Simulation summary

We ran r²SCAN+rVV10 on free-standing pristine monolayer 1H-MoTe2 and found that its in-plane lattice constant is 3.545 Å.